DFT results

fluorite-type NbH2 in Fm-3m; the RPA on a second structure type (on r2SCAN's orbitals); RPA total energy of the rutile-type polymorph relative to this structure: 247 meV/atom; absolute RPA energy difference from the rutile structure: 247 meV/atom